Simulation summary

formula, theory, shortest Ta–N bond length between adsorbate and surface [angstrom], d_min(Ta_ads-Ta_surf) [angstrom], shortest C–N bond length between adsorbate and surface [angstrom], shortest C–Ta bond length between adsorbate and surface [angstrom], shortest O–Ta bond length between adsorbate and surface [angstrom], shortest N–Ta bond length between adsorbate and surface [angstrom]
Ta(NH2)Cp(CO)3 adsorbed on N-terminated ε-TaN(10-11), rev-vdW-DF2, 2.25, 2.96, 1.38, 2.19, 2.03, 2.07